DFT results

MS2 gives ScY2N3 (P-3m1) (remark: doubtful: the gap is so narrow that the bands may be inverted) a directionally averaged hole effective mass (harmonic mean) of 0.376 m_e.
GGA-PBEsol predicts that vacancy-ordered double perovskite Rb2SnCl6 (Fm-3m) (-1.5% uniaxial strain along [110]) (remark: doubtful) has a directionally averaged hole effective mass (harmonic mean) of 1.412 m_e.